Simulation summary

Ga3Al2As3Sb2 (C2), Se substituting for As (next to 4 Al), 1 in 9 by r²SCAN -> lattice parameter a 5.908 Å, unit-cell edge length b 29.18 Å, unit cell dimension c 4.166 Å, doped-site bond distance d<sub>avg</sub>, averaged over the 4 nearest neighbours 2.588 Å, per-atom volume change ΔV/V<sub>0</sub> 1.080 %
Sr<sub>5</sub>Zn<sub>6</sub> (No. 12), Zn-site Li (site 3 of 3), 1 in 18 by r²SCAN -> lattice parameter a 4.537 Å, unit-cell edge length b 32.04 Å, unit cell dimension c 4.548 Å, doped-site bond distance d<sub>avg</sub>, averaged over the 3 nearest neighbours 2.732 Å, per-atom volume change ΔV/V<sub>0</sub> 1.058 %
Ge<sub>5</sub>Si<sub>3</sub> (No. 38), Ge-site Ga (site 3 of 4), 1 in 20 by r²SCAN -> lattice parameter a 3.946 Å, unit-cell edge length b 7.900 Å, unit cell dimension c 11.14 Å, doped-site bond distance d<sub>avg</sub>, averaged over the 4 nearest neighbours 2.408 Å, per-atom volume change ΔV/V<sub>0</sub> 0.092 %
Co3Al (Fm-3m) by r²SCAN -> lattice parameter a 5.655 Å
RuFeIr<sub>6</sub> (No. 123), Fe-site Os, 1 in 4 by r²SCAN -> lattice parameter a 3.824 Å, unit cell dimension c 7.642 Å, doped-site bond distance d<sub>avg</sub>, averaged over the 12 nearest neighbours 2.698 Å, per-atom volume change ΔV/V<sub>0</sub> 0.240 %
HfTiMoSi<sub>6</sub> (No. 3) by r²SCAN -> lattice parameter a 4.757 Å, unit-cell edge length b 6.561 Å, unit cell dimension c 4.765 Å
Si<sub>2</sub>GeSn (No. 42), Si-site Co, 1 in 16 by r²SCAN -> lattice parameter a 4.071 Å, unit-cell edge length b 9.555 Å, unit cell dimension c 10.28 Å, doped-site bond distance d<sub>avg</sub>, averaged over the 4 nearest neighbours 2.303 Å, per-atom volume change ΔV/V<sub>0</sub> -1.671 %
InAl<sub>2</sub>P<sub>3</sub> (No. 146) by HSE -> lattice parameter a 6.859 Å, unit cell dimension c 19.53 Å
BaLa<sub>2</sub>FeS<sub>5</sub> (No. 140) by r²SCAN -> lattice parameter a 8.012 Å, unit cell dimension c 13.51 Å
CaV<sub>2</sub>O<sub>6</sub> (No. 15) by HSE -> lattice parameter a 10.59 Å, unit-cell edge length b 9.891 Å, unit cell dimension c 5.909 Å
Mg<sub>5</sub>GaSn (No. 123), Ga-site Hg, 1 in 8 by r²SCAN -> lattice parameter a 4.654 Å, unit cell dimension c 7.145 Å, doped-site bond distance d<sub>avg</sub>, averaged over the 8 nearest neighbours 2.794 Å, per-atom volume change ΔV/V<sub>0</sub> 0.371 %
AuCu8 (I4/mmm) by r²SCAN -> lattice parameter a 7.748 Å, unit cell dimension c 3.646 Å, D<sub>calc</sub> 10.70 g cm⁻³, ⟨d<sub>NN</sub>⟩ 2.505 Å, shortest interatomic distance 2.487 Å
K<sub>2</sub>AgCoH<sub>6</sub> (No. 164) by r²SCAN -> lattice parameter a 5.611 Å, unit cell dimension c 5.073 Å
ScAlO3 perovskite (Pnma), Se substituting for O (site 2 of 2), 1 in 24 by HSE -> lattice parameter a 5.316 Å, unit-cell edge length b 7.307 Å, unit cell dimension c 5.017 Å, doped-site bond distance d<sub>avg</sub>, averaged over the 4 nearest neighbours 2.375 Å, per-atom volume change ΔV/V<sub>0</sub> 5.314 %
HfZrS<sub>2</sub>Se<sub>2</sub>, Se-site Bi (site 1 of 4) in a sheet, 1 in 12 by r²SCAN -> lattice parameter a 3.705 Å, unit-cell edge length b 12.97 Å, vertical distance between the top and bottom atoms 3.706 Å, doped-site bond distance d<sub>avg</sub>, averaged over the 3 nearest neighbours 3.087 Å, ΔA<sub>atom</sub>/A<sub>atom</sub> -0.375 %
Hf<sub>2</sub>ZrNb<sub>2</sub>S<sub>10</sub> (No. 156), Nb-site vanadium (site 1 of 2), 1 in 6 by r2SCAN+D3(BJ) -> lattice parameter a 3.553 Å, unit cell dimension c 29.17 Å, doped-site bond distance d<sub>avg</sub>, averaged over the 6 nearest neighbours 2.488 Å, per-atom volume change ΔV/V<sub>0</sub> 0.226 %
ilmenite-type ZnTiO3 (R-3), V substituting for Zn, 25% V by HSE -> lattice parameter a 5.072 Å, unit cell dimension c 13.94 Å, doped-site bond distance d<sub>avg</sub>, averaged over the 6 nearest neighbours 2.117 Å, per-atom volume change ΔV/V<sub>0</sub> 0.380 %
ZnSe (No. 160) by r²SCAN -> lattice parameter a 4.002 Å, unit cell dimension c 29.53 Å
KInCl3 (R3), Br substituting for Cl (site 2 of 2), 16.7% Br by HSE -> lattice parameter a 7.635 Å, unit cell dimension c 19.86 Å, d<sub>avg</sub> (doped site to nearest atom) 2.730 Å, per-atom volume change ΔV/V<sub>0</sub> 2.538 %
Cu3PSe4 (Pmn21), Sn substituting for Se (site 2 of 3), 1 in 16 by r²SCAN -> lattice parameter a 7.569 Å, unit-cell edge length b 6.758 Å, unit cell dimension c 6.475 Å, doped-site bond distance d<sub>avg</sub>, averaged over the 4 nearest neighbours 2.565 Å, per-atom volume change ΔV/V<sub>0</sub> 1.488 %
PdGeSe4 (P-1), Ga substituting for Ge, 1 in 6 by rVV10 -> lattice parameter a 3.737 Å, unit-cell edge length b 6.021 Å, unit cell dimension c 6.467 Å, doped-site bond distance d<sub>avg</sub>, averaged over the 6 nearest neighbours 2.635 Å, per-atom volume change ΔV/V<sub>0</sub> -0.323 %
LaRu<sub>2</sub>AlO<sub>6</sub> (No. 31), La-site Hf, 1 in 4 by GGA-PBEsol -> lattice parameter a 7.542 Å, unit-cell edge length b 5.517 Å, unit cell dimension c 5.120 Å, doped-site bond distance d<sub>avg</sub>, averaged over the 8 nearest neighbours 2.293 Å, per-atom volume change ΔV/V<sub>0</sub> -1.147 %
Ba4SSe3 (Pmmm), Te substituting for S, 1 in 4 by r²SCAN -> lattice parameter a 4.693 Å, unit-cell edge length b 6.633 Å, unit cell dimension c 9.383 Å, doped-site bond distance d<sub>avg</sub>, averaged over the 6 nearest neighbours 3.417 Å, per-atom volume change ΔV/V<sub>0</sub> 1.943 %
FeRh4CuGa2 (P4/mmm) by r²SCAN -> lattice parameter a 4.211 Å, unit cell dimension c 5.964 Å
LiNbO3-type ZnSnO<sub>3</sub> (No. 161), Sn-site Ru, 1 in 8 by r²SCAN -> lattice parameter a 5.258 Å, unit cell dimension c 13.97 Å, doped-site bond distance d<sub>avg</sub>, averaged over the 6 nearest neighbours 2.019 Å, per-atom volume change ΔV/V<sub>0</sub> -0.812 %
Hf2PSe (R3m), As substituting for P, 25% As by r²SCAN -> lattice parameter a 3.645 Å, unit cell dimension c 19.81 Å, doped-site bond distance d<sub>avg</sub>, averaged over the 6 nearest neighbours 2.652 Å, per-atom volume change ΔV/V<sub>0</sub> 1.238 %
HfTaSe<sub>4</sub> (No. 2) by r2SCAN+rVV10 -> lattice parameter a 3.606 Å, unit-cell edge length b 6.273 Å, unit cell dimension c 7.209 Å, D<sub>calc</sub> 7.931 g cm⁻³, ⟨d<sub>NN</sub>⟩ 2.613 Å, average distance d<sub>avg</sub> from Hf to the 6 nearest atoms 2.651 Å
NpO<sub>2</sub>F<sub>2</sub> (No. 166) by rVV10 -> lattice parameter a 4.235 Å, unit cell dimension c 14.88 Å, D<sub>calc</sub> 6.620 g cm⁻³, ⟨d<sub>NN</sub>⟩ 2.043 Å, mean interlayer distance 4.958 Å [observed: a = 4.178, c = 15.8 Å (UO2F2 type), density = 6.41 g/cm³ (rhombohedral)]
Ga<sub>3</sub>As<sub>2</sub>Sb (No. 157) by r²SCAN -> lattice parameter a 7.108 Å, unit cell dimension c 6.772 Å, D<sub>calc</sub> 5.389 g cm⁻³, ⟨d<sub>NN</sub>⟩ 2.483 Å, shortest interatomic distance 2.424 Å
NiCuIn<sub>4</sub> (No. 123) by r²SCAN -> lattice parameter a 4.389 Å, unit cell dimension c 6.249 Å, D<sub>calc</sub> 8.020 g cm⁻³, ⟨d<sub>NN</sub>⟩ 2.678 Å, shortest interatomic distance 2.670 Å
Ti<sub>2</sub>Sn<sub>3</sub>SSe<sub>9</sub> (No. 8) by rVV10 -> lattice parameter a 13.66 Å, unit-cell edge length b 3.762 Å, unit cell dimension c 14.74 Å, D<sub>calc</sub> 5.265 g cm⁻³, ⟨d<sub>NN</sub>⟩ 2.627 Å, β (conventional cell) 95.80 deg
calcium titanate-type MgAl<sub>2</sub>O<sub>4</sub>, Al-site W, 1 in 12 by HSE -> lattice parameter a 2.804 Å, unit-cell edge length b 9.240 Å, unit cell dimension c 9.436 Å, doped-site bond distance d<sub>avg</sub>, averaged over the 6 nearest neighbours 2.075 Å, per-atom volume change ΔV/V<sub>0</sub> 2.873 %